| Crystal | Case | Method | Remark | ⁷¹Ga NMR quadrupolar coupling parameter C_Q [MHz] | Quadrupolar asymmetry parameter ηQ |
|---|---|---|---|---|---|
| amorphous InGaZnO4 of low density (5.24 g/cm³) | Ga atom (bonded to 4 O; 3.09 Å from the defect) at interstitial H (charge +1; as a hydroxyl; nearest metals Ga at 2.4 Å, Zn at 2.7 Å, Zn at 2.9 Å, Zn at 2.9 Å and Ga at 3.1 Å) | r2SCAN | such values missed their lab check; a learned potential made the glass | -18.5 | 0.31 |